{"compound": "baddeleyite-type HfO2", "system": "Sn_Hf–Si_Hf center, net charge 0 e", "method": "DFT (r2SCAN)", "remark": "such values missed their lab check", "O 1s XPS binding energy shift from the pristine host (initial-state approximation, one atom 2.9 Å away from the defect center) [eV]": 0.51, "O 1s XPS binding energy shift from the pristine host (initial-state approximation, one atom 3.0 Å away from the defect center) [eV]": 0.14, "O 1s XPS binding energy shift from the pristine host (initial-state approximation, one atom 3.3 Å away from the defect center) [eV]": -0.56, "O 1s XPS binding energy shift from the pristine host (initial-state approximation, one atom 3.6 Å away from the defect center) [eV]": 0.25, "O 1s XPS binding energy shift from the pristine host (initial-state approximation, one atom 3.7 Å away from the defect center) [eV]": -0.76, "O 1s XPS binding energy shift from the pristine host (initial-state approximation, one atom 4.2 Å away from the defect center) [eV]": -0.71}
{"compound": "α-quartz SiO2", "space_group": "P3221", "system": "interstitial B, charge +3", "method": "DFT (r2SCAN)", "remark": "such values missed their lab check", "initial-state O 1s core-level shift (CLS) in binding energy vs. pristine bulk, mean over 4 atoms 1.5 Å from the defect centre [eV]": 5.45, "initial-state O 1s core-level shift (CLS) in binding energy vs. pristine bulk, mean over 2 atoms 3.2 Å from the defect centre [eV]": 2.71, "initial-state O 1s core-level binding-energy shift relative to the perfect crystal (single atom 3.4 Å from the defect center, lower value of the 2 inequivalent sites at that distance) [eV]": 2.60, "mean O 1s BE shift vs. defect-free bulk in the initial-state approximation (2 atoms 3.4 Å from the defect centre, higher-valued of 2 groups at this distance) [eV]": 3.21, "O 1s XPS binding energy shift from the pristine host (initial-state approximation, one atom 3.5 Å away from the defect center) [eV]": 3.26}
{"compound": "monoclinic ZrO2", "space_group": "No. 14", "system": "point defect Mo_Zr, net charge +2 e", "method": "DFT (r2SCAN)", "remark": "such values missed their lab check", "O 1s XPS binding energy shift from the pristine host (initial-state approximation, one atom 2.3 Å away from the defect center) [eV]": 0.36, "O 1s XPS binding energy shift from the pristine host (initial-state approximation, one atom 3.7 Å away from the defect center) [eV]": 0.31, "O 1s XPS binding energy shift from the pristine host (initial-state approximation, one atom 4.4 Å away from the defect center) [eV]": 0.49}
{"compound": "bixbyite In2O3", "system": "Zn_In–F_O center, q = 0, 6-fold coordinated In site, host In–O bond lengths 2.13–2.23 Å", "method": "DFT (r2SCAN)", "remark": "such values missed their lab check", "O 1s XPS binding energy shift from the pristine host (initial-state approximation, one atom 3.3 Å away from the defect center) [eV]": 0.11, "O 1s XPS binding energy shift from the pristine host (initial-state approximation, one atom 3.5 Å away from the defect center) [eV]": 0.26, "O 1s XPS binding energy shift from the pristine host (initial-state approximation, one atom 3.6 Å away from the defect center) [eV]": 0.00, "O 1s XPS binding energy shift from the pristine host (initial-state approximation, one atom 4.3 Å away from the defect center) [eV]": 0.04, "O 1s XPS binding energy shift from the pristine host (initial-state approximation, one atom 4.4 Å away from the defect center) [eV]": 0.12}
{"compound": "alpha-Al2O3", "space_group": "No. 167", "system": "H_i–La_Al center, net charge -1 e", "method": "DFT (r2SCAN)", "remark": "such values missed their lab check", "initial-state O 1s core-level binding-energy shift relative to the perfect crystal (single atom 3.3 Å from the defect center, lower value of the 2 inequivalent sites at that distance) [eV]": -0.68, "O 1s BE shift vs. defect-free bulk in the initial-state approximation (single atom 3.3 Å from the defect centre, higher-valued of 2 environments at this distance) [eV]": -0.30, "O 1s XPS binding energy shift from the pristine host (initial-state approximation, one atom 3.4 Å away from the defect center) [eV]": -0.37, "initial-state O 1s core-level binding-energy shift relative to the perfect crystal (single atom 3.7 Å from the defect center, lower value of the 2 inequivalent sites at that distance) [eV]": -0.89, "O 1s BE shift vs. defect-free bulk in the initial-state approximation (single atom 3.7 Å from the defect centre, higher-valued of 2 environments at this distance) [eV]": -0.78, "O 1s XPS binding energy shift from the pristine host (initial-state approximation, one atom 4.2 Å away from the defect center) [eV]": -0.71}
{"compound": "ordered Hf0.5Zr0.5O2", "space_group": "No. 7", "system": "O_i–Si_Hf center, polar orthorhombic phase, alternating Hf/Zr (001) layers, charge state 0", "method": "DFT (r2SCAN)", "remark": "such values missed their lab check", "O 1s XPS binding energy shift from the pristine host (initial-state approximation, one atom 0.9 Å away from the defect center) [eV]": 1.37, "O 1s XPS binding energy shift from the pristine host (initial-state approximation, one atom 1.9 Å away from the defect center) [eV]": 1.94, "O 1s XPS binding energy shift from the pristine host (initial-state approximation, one atom 2.0 Å away from the defect center) [eV]": -0.20, "initial-state O 1s core-level binding-energy shift relative to the perfect crystal (single atom 2.1 Å from the defect center, lower value of the 2 inequivalent sites at that distance) [eV]": -0.02, "O 1s BE shift vs. defect-free bulk in the initial-state approximation (single atom 2.1 Å from the defect centre, higher-valued of 2 environments at this distance) [eV]": 0.12, "O 1s XPS binding energy shift from the pristine host (initial-state approximation, one atom 2.2 Å away from the defect center) [eV]": 0.12}